Within DD-r2SCAN, interstitial Mo in 4H-SiC (P63mc) (in its lowest form at each charge) (remark: not checked against measurements) is found to have a relaxation volume in charge state +1 with the Fermi level at the valence band maximum of 14.8 Å^3, a relaxation volume at charge +1, Fermi level at the bottom of the conduction band of 15.3 Å^3, a dΔE_f/dε for (001) in-plane biaxial strain (positive in tension), q = +1, εF = 0 at the VBM of -513 meV/% and a dE^f/dε under [100] uniaxial tension, charge state +1, EF = EV of -205 meV/%. Cu(hfac)2 adsorbed on Al-terminated θ-CuAl2(001) precovered with 21.9 Cu per nm² (1.83 nm² cell, hfac: hexafluoroacetylacetonate) was studied in rev-vdW-DF2 (remark: the surface itself rearranges; the layer rearranges into a lower form than its reference; it may split as it lands; the layer is metastable), where its shortest copper-copper bond from adsorbate to surface equals 2.49 Å, its shortest O-Cu distance (adsorbate O, surface Cu) equals 1.92 Å, its shortest C-Cu distance (adsorbate C, surface Cu) equals 2.13 Å, its longest Cu–O bond in the adsorbed species equals 2.23 Å, its longest O–C bond in the adsorbed species equals 1.30 Å and its maximum C-C bond length within the adsorbate equals 1.55 Å. Within transition-state theory on r2SCAN+rVV10, the reaction Si-CH3 + H2O → Si-OH + CH4 of one molecule with one Si-CH3 bond in amorphous hydrogenated silicon carbide (a-SiC:H) containing 42 at.% hydrogen (Si40C44H60 model) (attack at Si in 4-fold C coordination, breaking a typical 1.88 Å bond to C, which has 3 H and 1 Si nearest neighbors and bond angles of 106°, 108° and 120° with that bond) (remark: not checked against measurements; the glass is a bond-switching model; no tunnelling or back reaction) is found to have a log10 of the frequency factor in s⁻¹ at 900 °C, zero-point term included of 12.9. the reaction Me-amd* → CH3NC(CH2)NCH3* + H* on Si-terminated IrSi(011) (axes b < a < c) (Me-amd: N,N'-dimethylacetamidinate) was studied in harmonic transition-state theory on RPBE//rev-vdW-DF2, where its log10(kf/s⁻¹) at 200 °C equals -2.0, its log10(kf/s⁻¹) at 300 °C equals 0.6, its log10(kf/s⁻¹) at 400 °C equals 2.4 and its log10 kb (s⁻¹ per site, unit coverages) at 300 °C equals 9.9. Within rev-vdW-DF2 with HSE06 band edges, an yttrium dopant on a dysprosium site in Dy2O3 (Ia-3, cubic) (site 8a, first shell 6 × O at 2.28 Å on average, μi = μi(elemental)) (remark: the guest's 4f shell is frozen; not checked against measurements) is found to have a ΔHf (EF = E_VBM + Eg/2) of -0.31 eV and an equilibrium charge state for a mid-gap Fermi level of 0.00 e. 3C-SiC (space group F-43m) with 0.926% of the C atoms replaced by As (4.5×10²⁰ cm⁻³) (periodic charge-neutral doping, pristine r2SCAN lattice constants, SOC not included) was studied in r²SCAN (remark: not checked against measurements), where its cell volume times rms matrix element of the dopant potential between conduction states separated by 1.44 Å⁻¹ and lying 0.00 eV from the band edge equals 100 eV Å³. A Ge atom (bonded to 1 B at 2.08 Å, 2 Si at 2.43 to 2.44 Å and 1 Ge at 2.45 Å; bonded to the added B; 2.0 Å into the Si0.5Ge0.5 from the interface) at a Si dangling bond (backed by two Si and one Ge, a centre of the Pb family) with B in place of the Si (charge 0; 1.2 Å into the Si0.5Ge0.5 from the interface) in a stack of SiO2 on strained Si0.5Ge0.5(001) lattice-matched in plane to Si was studied in HSE (remark: one small model of the interface; the alloy is an ordered stand-in), where its ground-state Ge partial charge from intrinsic atomic orbitals equals 0.00 e. Within RPBE, diffusion of the Mo vacancy along the (211) twin boundary in C11b MoSi2 (remark: not checked against measurements) is found to have a barrier height for diffusive migration along [1-20] of 2.99 eV, a barrier height for diffusive migration along [21-5] of 2.99 eV, a lowest activation energy for migration along the boundary minus that in the bulk of -2.34 eV and a migration barrier in the easiest direction minus the bulk's, plus the segregation energy of -2.93 eV. Within DD-RSH-CAM, a sulfur dopant on an oxygen site in wurtzite BeO (P6_3mc, hexagonal) (remark: the host's gap may be too wide) is found to have a transition level (2+/0) above Ev of 2.94 eV, a transition level (2+/0) below Ec of 8.73 eV, a transition level (0/2-) above Ev of 10.43 eV and a transition level (0/2-) below Ec of 1.24 eV. Within PBEsol + Landauer transport, Al substituting for Co at the Σ3 (112)[1-10] symmetric tilt grain boundary in fluorite CoSi2 (0.96 solute atoms per nm²) (remark: the same calculation in r2SCAN missed its lab check on pure metals' clean boundaries; may not be converged) is found to have a ΔRA relative to the clean boundary of -0.17 fΩ m², a specific resistance of 1.43 fΩ m², a ⟨R⟩, average electron reflection probability of 53.9 % and a Landauer conductance per unit area of 0.3768 ×10¹⁵ S/m². The reaction O-H* + MoCl5 → O-MoCl4* + HCl at a full inhibitor layer of (dimethylamino)trimethylsilane (bound by SiMe3(NMe2) + H* → SiC3H9* + C2H7N; 2.7 per nm²), less one molecule per cell, on W native oxide, modeled as a-WO3 with 4.1 OH/nm² (surface cell area 1.46 nm²) was studied in rev-vdW-DF2//r2SCAN+rVV10 (remark: not checked against measurements; from a constrained structure, not a true saddle; may be too low, as electrons probably enter the slab's coarsely sampled conduction band; one patch of a glass that a learned potential made), where its apparent activation energy relative to the separated reactants equals 0.77 eV, its activation energy from the adsorbed state equals 1.48 eV and its change in transition-state energy on inhibition, inhibited minus uninhibited, most favourable site on each surface equals 0.87 eV. [AsO2(HO2)2]⁻ in aqueous solution (distorted tetrahedral, singlet, ligand bound by 2 O, protonated at O ×2; ligand, in any protonation state: peroxide) was studied in B3LYP-D4/C-PCM with no outer waters, where its O–H bond length of the H with the most positive partial charge equals 0.976 Å, its zero-point vibrational energy equals 104.7 kJ/mol and its number of atoms directly bonded to the arsenic atom equals 4. A surface Ti atom (bonded to 7 Si, and to O of the adsorbate; 0.1 Å below the adsorbate-free surface's top heavy atom) beside reacted NO (split into N (on Si and Ti) and O (on Si and Ti)) on clean (001)-oriented C54 TiSi2 surface (surface coverage 0.64 nm⁻²) was studied in RPBE ΔSCF on r2SCAN+rVV10 geometries (remark: its lab check passed, but had no case like this; the thin slab distorts; the surface is metastable, as it has a lower form; its calibration, in a metal, may not carry over; other products may be lower), where its Ti 2p3/2 BE (vs. EF, one-point calibration to experiment) equals 453.77 eV. CrP2 (C2/m) (r2SCAN structure, axes b < c < a) was studied in PBEsol + Boltzmann transport with a constant mean free path (remark: the same calculation in r2SCAN missed its lab check; a component's sign depends on the scattering that is assumed; so anisotropic that a polycrystal's value can lie far from the mean), where its orientationally averaged weak-field ordinary Hall coefficient at 295 K equals -0.022 ×10⁻¹⁰ m³/C. Within CCSD(T)//ωB97X-D3(BJ), the gas-phase ion-pair formation e⁻ + AlMe2(iBu) → AlMe2⁻ + iBu⁺ (rearranged) + e⁻ (remark: not checked against measurements) is found to have a thermochemical onset at 0 K of 9.00 eV. Within B2GP-PLYP-D3(BJ)//ωB97X-D3(BJ), cleavage of the Fe(CO)–Br bond in gas-phase FeBr(CO) (remark: not checked against measurements; a ground state's spin is unsure) is found to have a bond dissociation energy D_0 of 4.37 eV. Within scalar-relativistic r2SCAN, the H–O pair (neutral atoms, isolated) (energetically most favorable electronic state identified) is found to have a highest occupied orbital eigenvalue εH at 0.05 Å of -10.75 eV, a highest occupied orbital eigenvalue εH at 0.07 Å of -10.63 eV, a highest occupied orbital eigenvalue εH at 0.1 Å of -10.35 eV, a highest occupied orbital eigenvalue εH at 0.125 Å of -10.08 eV, a highest occupied orbital eigenvalue εH at 0.15 Å of -9.83 eV and a highest occupied orbital eigenvalue εH at 0.2 Å of -9.42 eV. Within HSE06 on r2SCAN+rVV10 geometries, a 4-layer stack of MoSi2N4 in AbBcBbA BcCaCcB CaAbAaC AbBcBbA stacking (sites labeled bottom to top, uppercase for anions and lowercase for cations) (remark: not checked against measurements) is found to have an Ev(Γ) vs. top-surface vacuum level of -5.480 eV, a proportion of the valence-band-edge state localised in layer 1 from the bottom of 89 %, a proportion of the valence-band-edge state localised in layer 2 from the bottom of 10 %, a proportion of the valence-band-edge state localised in layer 3 from the bottom of 0.00 %, a proportion of the valence-band-edge state localised in layer 4 from the bottom of 0.00 % and a vacuum-aligned CBM at K (top-side vacuum reference) of -3.492 eV. Within GGA-PBEsol, perovskite SrTiO3 with 1 Sr replaced by Ba in a supercell of 4 formula units ((111) film at +2% biaxial strain, space group Pm, pseudocubic axes a ≤ b ≤ c, single domain at 0 K and fixed strain) (remark: the same calculation in r2SCAN+rVV10 missed its lab check; for one orientation of the dopants; the cell is polar, so this may be a frozen ferroelectric's response; r2SCAN+rVV10 missed a lab check of how strain shifts anatase's soft mode; omits the quantum motion that keeps real SrTiO3 non-polar) is found to have a through-thickness polarization induced by a 1 MV/cm field (polarity with the stronger response) of 6.53 μC/cm² and a capacitive energy density at 1 MV/cm (E ⊥ film plane, softer bias direction) of 3.35 J/cm³. Within ωB97X-D3(BJ), gaseous HCOOH⁺ (doublet, cation of: formic acid) is found to have a stockholder (Hirshfeld) charge on the OH group of 0.28 e, a stockholder (Hirshfeld) charge on the CH group of 0.56 e, a Hirshfeld charge on the O atom not bonded to H of 0.16 e, a Hirshfeld spin population on the OH group of 0.05, a Hirshfeld spin population on the CH group of 0.10 and a Hirshfeld spin population of the oxygen atom with no attached hydrogen of 0.85. Cl substituting for Al at the coincidence interface of Al-terminated θ-CuAl2(001) with O-terminated α-quartz SiO2(0001) (substituting for Al on the interface plane, one solute atom per 1.08 nm², matched at 3:5 surface cells, rotated by 15°, SiO2 strained by 3.5% and -0.4%) was studied in r²SCAN (remark: not checked against measurements; an idealized interface, with no sites tried inside the SiO2; the partner has distorted; the solute relaxes over 1 Å off that site), where its ΔE_seg from a substitutional site in bulk CuAl2 (negative = attractive) equals -2.35 eV. Within r2SCAN+rVV10, the band of the antisymmetric Mo-F stretch of F bonded to Mo (mixed with the Mo-O stretch of OH bonded to Mo; bend of OH bonded to two Al; the higher in wavenumber of 2 such; one mode per cell) at the reacting site after the step O-MoF5* + H2O → O-MoF4(OH)* + HF (earlier: MoF6 binds at O-H and loses F as HF) on hydroxylated α-Al2O3(0001) surface with 15.3 bridging OH groups per nm² (1.4 nm² surface cell) (remark: the product may have lower forms) is found to have a mean bond length ⟨r⟩ of the stretching bonds of 1.874 Å and a Cartesian interatomic force constant along the bond of 20.1 eV/Å². RuO4 adsorbed on a full inhibitor layer of pivalic acid (bound by tBuCOOH → C5H9O2* + ½ H2; 3.4 per nm²), less one molecule per cell, on bare Cu(111) surface (surface cell area 1.48 nm²) was studied in transition-state theory on optB88-vdW//r2SCAN+rVV10 (remark: not checked against measurements; the inhibitors move aside, over an unknown barrier; with estimated vibrations), where its Arrhenius activation energy of molecular desorption at 250 °C equals 3.19 eV, its log10 of the rate constant for non-dissociative desorption in s⁻¹ at 150 °C equals -21.0, its log10 of the rate constant for non-dissociative desorption in s⁻¹ at 250 °C equals -13.7 and its log10 of the rate constant for non-dissociative desorption in s⁻¹ at 350 °C equals -8.8. Within transition-state theory on r2SCAN on r2SCAN+rVV10 geometries, one Kr atom in Si28B6P4O75 glass (a borophosphosilicate with Si, B and P in the atomic proportions 14:3:2) (remark: not checked against measurements; the glass is a bond-switching model; uncertain by an order of magnitude or more; a real film may be far more permeable; in some cells counted from a lower form of the glass) is found to have a dilute-gas permeability at 25 °C (log10 of the value in mol/(m s Pa), median of 5 cells) of -45.6, a dilute-gas permeability at 200 °C (log10 of the value in mol/(m s Pa), median of 5 cells) of -34.0, a dilute-gas permeability at 400 °C (log10 of the value in mol/(m s Pa), median of 5 cells) of -28.1 and a dilute-gas permeability at 900 °C (log10 of the value in mol/(m s Pa), median of 5 cells) of -22.1. Within GGA-PBEsol, the a fault with a vector of about [0.45 -0.41 0.5], which began as the Al-rich antiphase boundary on (2 1 0) with displacement vector 1/2[1 -1 1] in CsCl-type RuAl (remark: not checked against measurements; it slid to another displacement vector as it relaxed) is found to have a γ_APB, Δμ_Al = 0 relative to elemental Al of -0.199 J/m². Within r2SCAN+rVV10, lithium in an interstitial position in monoclinic As2Te3 is found to have a nearest-neighbour Li–As distance, charge state +1 of 2.65 Å. Within RPBE//rev-vdW-DF2, Ir(CH2CHCH2)/Ir(211) (remark: the same calculation in rev-vdW-DF2 missed its lab check) is found to have a formation energy with Ir(s), CH4(g) and H2(g) as reference states of 2.46 eV. D022 Al3Hf(112) under a thin melt-quenched TiN layer (45 atoms/nm² layer, averaged over 2 samples, 116 Å² surface cell) was studied in LAK + Boltzmann transport (remark: the same calculation in r2SCAN missed its lab check on pure metals; a learned potential made the layer; so thin a layer can crystallize, which makes the result depend on the cell), where its drift-momentum loss fraction 1 − p on electron scattering (specular = 0) equals 0.907, its resistivity size-effect coefficient per surface, Δρ × t, thick-film limit, average over current directions equals 23.99 μΩ cm nm, its resistivity size-effect coefficient per surface, Δρ × t, thick-film limit, transport along [11-1] equals 28.62 μΩ cm nm and its resistivity size-effect coefficient per surface, Δρ × t, thick-film limit, transport along [1-10] equals 19.36 μΩ cm nm. Within rev-vdW-DF2//r2SCAN+rVV10, the ligand transfer F* + Si(CH3)4 → CH3* + SiF(CH3)3, which hands CH3 to a top Hf atom (originally bonded to 5 F and 1 O) on amorphous HfO2 with 6.7 F per nm² (1.19 nm² cell) (remark: r2SCAN+rVV10 missed its lab check on barriers; one patch of a glass that a learned potential made; the surface is metastable, as it has a lower form) is found to have an activation barrier relative to the adsorbed state of 1.96 eV, an ETS relative to the separated reactants of 1.44 eV, an Ea,rev (from the adsorbed products) of 1.01 eV and an overall activation energy with desorption included, taken as the largest climb from any state to a later one of 1.96 eV. the gas-phase reaction BiH2(iPr) → BiH3 + propene was studied in ωB97M-V//PBE0-D3(BJ) (remark: not checked against measurements), where its ΔH(298 K) of reaction equals 86.0 kJ/mol, its reaction free energy at 298 K and 1 bar equals 41 kJ/mol, its reaction free energy at 500 K and 1 bar equals 10 kJ/mol and its reaction free energy at 700 K and 1 bar equals -21 kJ/mol. The reaction AlCl3 → AlCl2* + Cl* at a full inhibitor layer of (dimethylamino)trimethylsilane (bound by SiMe3(NMe2) → SiC5H14N* + ½ H2; 1.9 per nm²) on bare Ru(0001) surface (A = 1.57 nm², P = 10 Pa) was studied in transition-state theory on optB88-vdW//r2SCAN+rVV10 (remark: not checked against measurements; from a constrained structure, not a true saddle; the inhibitors move aside, over an unknown barrier; the top may be a constrained point on the way into the layer; with estimated vibrations), where its log10(r_net / s⁻¹) per site at 150 °C, competing reactions neglected equals -4.9, its log10(r_net / s⁻¹) per site at 250 °C, competing reactions neglected equals -1.4 and its log10(r_net / s⁻¹) per site at 350 °C, competing reactions neglected equals -0.2. BCl3 adsorbed on monolayer MoS2 (freestanding) (coverage 0.72 × 10¹⁴ cm⁻², molecular state) was studied in r2SCAN+rVV10, where its total Bader charge summed over the adsorbate atoms, net of nuclear charge equals -0.01 e and its E_vac(after adsorption) − E_vac(before adsorption) equals -0.01 eV.